Compound	Space group	System	Functional	Largest shift of a host atom [Å]
Pd4GeSe8	R-3m	neutral hydrogen interstitial defect, 26-atom cell	r2SCAN	0.558